Simulation summary

GeSnO3 (Amm2) | RPBE | direction-averaged hole mass mh (harmonic mean): 1.819 m0